Within DFT (r2SCAN), SnCuLa3S7 in P63 is found to have an energy of formation of -1.80 eV/atom.